Calculated properties

| crystal | symmetry | theory | remark | result |
|---|---|---|---|---|
| MgTa2Se2S2 | Pnnm | PET-MAD-S 1.6+D3(BJ) (machine-learned potential) | - | shear modulus (Hill average) 51.95 GPa; Young's modulus (Hill average) 128.2 GPa; highest zone-centre vibration of the computed cell 397.0 cm⁻¹; energy of mixing from MgTa2S4 and MgTa2Se4 in the Pnnm structure 21.42 meV/atom; Poisson's ratio (Hill average) 0.234; longitudinal speed of sound in a polycrystal 4.453 km/s |
| Co6NiTi5 | #71 | EAM (force field) | doubtful: it relaxed to a cell whose proportions differ from the given one's by over 8% | shear modulus (Hill average) 41.12 GPa; Young's modulus (Hill average) 112.5 GPa; Poisson's ratio (Hill average) 0.368; longitudinal speed of sound in a polycrystal 5.468 km/s; transverse speed of sound in a polycrystal 2.496 km/s; elastic Debye temperature 350.4 K |
| Cr6Ta7 | #166 | MACE-MPA-0 (machine-learned potential) | - | shear modulus (Hill average) 57.70 GPa; Young's modulus (Hill average) 158.9 GPa; elastic constant C11 309.9 GPa; elastic constant C12 180.3 GPa; elastic constant C13 173.4 GPa; elastic constant C33 274.6 GPa |
| CdMgS2Se4Zn4 | #1 | SevenNet-l3i5 (machine-learned potential) | - | shear modulus (Hill average) 19.26 GPa; Young's modulus (Hill average) 51.85 GPa; highest zone-centre vibration of the computed cell 315.0 cm⁻¹; energy of mixing from MgZn2SSe2 and CdZn2SSe2 in the Cm structure 0.647 meV/atom; Poisson's ratio (Hill average) 0.346; longitudinal speed of sound in a polycrystal 4.261 km/s |
| CoO6SeSr | #149 | MACE-MPA-0 (machine-learned potential) | - | shear modulus (Hill average) 41.15 GPa; Young's modulus (Hill average) 108.0 GPa; elastic constant C11 197.0 GPa; elastic constant C12 86.72 GPa; elastic constant C13 52.60 GPa; elastic constant C33 123.6 GPa |
| ordered Mo1.5W0.5CrPdN | #69 | MACE-MPA-0 (machine-learned potential) | - | shear modulus (Hill average) 87.25 GPa; Young's modulus (Hill average) 234.9 GPa; highest zone-centre vibration of the computed cell 675.6 cm⁻¹; energy of mixing from Mo2CrPdN and W2CrPdN in the P4/mmm structure 1.696 meV/atom; Poisson's ratio (Hill average) 0.346; longitudinal speed of sound in a polycrystal 6.006 km/s |
| BaCd2K2Te4 | #12 | DFT (PBEsol) | - | shear modulus (Hill average) 5.31 GPa; Young's modulus (Hill average) 13.71 GPa; Poisson's ratio (Hill average) 0.291; longitudinal speed of sound in a polycrystal 1.955 km/s; transverse speed of sound in a polycrystal 1.060 km/s |
| Ga3Ir2NiTi3 | #189 | MACE-MPA-0 (machine-learned potential) | - | shear modulus (Hill average) 64.69 GPa; Young's modulus (Hill average) 169.1 GPa; elastic constant C11 241.0 GPa; elastic constant C12 115.6 GPa; elastic constant C13 107.3 GPa; elastic constant C33 186.3 GPa |